We ran r2SCAN+rVV10 on one Na atom on free-standing monolayer 1H-MoS2 with two S vacancies, one in each face and as close as they can be, at 2% biaxial tension (remark: not checked against measurements) and found that its energy barrier for passing through the monolayer from the landing site is 4.81 eV.

When an O atom (bonded to 2 In and 3 Zn; to 2 In and 2 Zn without the defect; 3.19 Å from the defect) at an O vacancy (charge 0; the missing O was bonded to 2 In and 2 Zn; nearest metals Zn at 1.7 Å, In at 2.2 Å, In at 2.6 Å, Zn at 3.0 Å and Ga at 3.1 Å) in In-Ga-Zn oxide (amorphous, 1:1:2 metal atomic ratio) is calculated with HSE06 on r2SCAN geometries (remark: such values missed their lab check; a learned potential made the glass), the ¹⁷O quadrupolar coupling constant C_Q is 2.04 MHz.

We ran HSE06-D3(BJ)//r2SCAN+rVV10 on the reaction SiH4(g) + H* → SiH3* + H2(g) (exchange with a surface group; the molecule's Si atom gives one of its own H atoms to the leaving group, and takes the surface's) at a surface C atom on H-capped 4H-SiC(000-1) (computational cell spanning 0.98 nm^2) (remark: not checked against measurements; a higher saddle may lie on the way; an unconfirmed saddle) and found that its energy barrier relative to the adsorbed reactants is 2.90 eV, its ΔE‡ relative to separated reactants is 2.65 eV, its activation barrier for the reverse reaction, starting from the adsorbed products is 3.03 eV and its overall barrier for reaction and desorption, taken as the largest uphill energy difference from any earlier to any later state is 2.90 eV.

We ran RPBE on r2SCAN+rVV10 geometries on one Co atom on free-standing pristine monolayer GaS (remark: not checked against measurements; a trap on the path costs more to leave) and found that its energy barrier for passing through the monolayer from the landing site is 0.48 eV.

We ran r2SCAN+rVV10//rev-vdW-DF2 on the reaction H2O* + Br* → HBr* + OH* on W(110) (remark: the same calculation in rev-vdW-DF2 missed its lab check) and found that its activation energy relative to the separately adsorbed reactants is 1.41 eV.

We ran HSE06-D3(BJ)//r2SCAN+rVV10 on the reaction Ru(tmm)(CO)3 → Ru(tmm)(CO)2* + CO (Ru(tmm)(CO)3 = tricarbonyl(trimethylenemethane)ruthenium) on a-Al2O3 surface covered with fluorine at 7.2 atoms/nm² (1.11 nm² periodic slab model) (remark: r2SCAN+rVV10 missed its lab check on barriers; one patch of a glass that a learned potential made; the slab has a lower form) and found that its activation energy from the adsorbed state is 1.74 eV and its apparent barrier (transition state vs. separated reactants) is 0.62 eV.

When *MoCl5 + *SiCl3 → *MoCl4 + *SiCl4 on Si-terminated Mo3Si(110) is calculated with optB88-vdW//rev-vdW-DF2 (remark: the same calculation in rev-vdW-DF2 missed its lab check; the top lies below the separated reactants or products), the activation energy relative to the separately adsorbed reactants is 0.61 eV.

We ran r2SCAN on an In atom (bonded to 5 O at 2.03 to 2.30 Å) in In-Ga-Zn oxide (amorphous, 3:1:2 metal atomic ratio) (pristine structure from quench run 5) (remark: such values missed their lab check, which had only other elements; a learned potential made the glass) and found that its C_Q(¹¹⁵In) is 143 MHz and its electric field gradient asymmetry parameter is 0.77.

We ran PBEsol + Boltzmann transport with a constant relaxation time on zirconium diarsenide [Pnma] (r2SCAN-relaxed structure, b < a < c) (remark: the same calculation in r2SCAN missed its lab check on Hall coefficients for a constant mean free path; the mean Hall coefficient's sign depends on the scattering that is assumed; so anisotropic that a polycrystal's value can lie far from the mean) and found that its ordinary Hall coefficient R0 at 295 K in a weak field parallel to a (negative for electron-like carriers) is 44.1 ×10⁻¹⁰ m³/C, its ordinary Hall coefficient for B ∥ b and ωcτ ≪ 1 at 295 K (RH < 0 for electrons) is -47.0 ×10⁻¹⁰ m³/C, its weak-field ordinary Hall constant at 295 K for a c-axis field (positive if hole-like) is 9.29 ×10⁻¹⁰ m³/C and its directional mean of the ordinary Hall coefficient for ωcτ ≪ 1 at 295 K (RH < 0 for electrons) is 2.12 ×10⁻¹⁰ m³/C.

When the aqueous oxidation of the Ge-Ge bond of Ge(OH)3-GeH3 (a cluster model of germanium) by HO2⁻ (3 further explicit waters, etchant at 1 mol/L, multistep oxidation) is calculated with B3LYP-D4/C-PCM (remark: this method missed its lab check; ωB97M-V's barriers for Ge and SiGe are far above those from measured etch rates), the free energy difference at 25 °C between the two points that fix the ωB97M-V barrier (upper minus lower) is 61.6 kJ mol⁻¹.

When CH3I(ads) → CH3(ads) + I(ads) on the Ru(0001) surface is calculated with rev-vdW-DF2, the C-I separation at the saddle point for the dissociating bond is 2.44 angstrom, the magnitude of the imaginary frequency at the transition state in the rigid-slab approximation is 244 cm⁻¹, the q_ads(TS), net Bader charge is -0.02 e and the zero-point energy correction to the forward activation energy is -0.07 eV.

We ran a mean-field microkinetic model on r2SCAN+rVV10//rev-vdW-DF2 (worse than guessing on published processes) on thermal ALD of MoSi2 on Si-terminated tetragonal MoSi2(112) from Mo(N(CH3)2)4, then SiH3Cl (doses: 10 Pa for 2 s then 100 Pa for 10 s, with 5 s purges) (remark: this model missed its lab check; growth from the precursor alone may be false; the model has no sink for the precursor's carbon, so any that stays limits growth; self-limited growth, off the film's composition; not yet steady) and found that its net growth per cycle (GPC) of Mo at 200 °C is 0.56 atoms/nm² and its net growth per cycle (GPC) of Si at 200 °C is 0.00 atoms/nm².

When Cu3Au-type TiIr3 (cell and coordinates from the r²SCAN meta-GGA) is calculated with LAK + Boltzmann transport with a constant relaxation time (remark: the same calculation in r2SCAN missed its lab check on Hall coefficients for a constant mean free path), the normal Hall coefficient at 295 K (low field, negative for n-type conduction) is 2.00 ×10⁻¹⁰ m³/C.

We ran r2SCAN on the W_Cu-H_i pair in copper [Fm-3m] (cell with 108 lattice sites, defect–defect distance 3.23 Å, 3 bridging host atoms, H 6-fold coordinated to Cu) (remark: not checked against measurements) and found that its binding energy (positive for attraction) is -0.148 eV.

We ran ωB97M-V//ωB97X-D3(BJ) on electron-impact ion-pair formation from gas-phase CF2I giving CFI⁺ and F⁻ (remark: not checked against measurements) and found that its thermochemical threshold at 0 K is 10.14 eV.

When an O atom (bonded to 3 In and 1 Ga; 3.05 Å from the defect) at interstitial H (charge +1; as a hydroxyl; nearest metals Zn at 2.4 Å, In at 2.7 Å, Ga at 2.8 Å, In at 2.8 Å and Zn at 3.0 Å) in In-Ga-Zn oxide (amorphous, 5:1:3 metal atomic ratio) is calculated with r2SCAN (remark: not checked against measurements; a learned potential made the glass; without the cell's charged background, about 0.2 eV higher per unit of positive charge; with the core hole its sign may differ), the initial-state O 1s core-level shift (CLS) from the mean O binding energy in the defect-free film is 0.57 eV and the ΔEB(O 1s, initial state) with respect to the same site in the defect-free cell is 0.06 eV.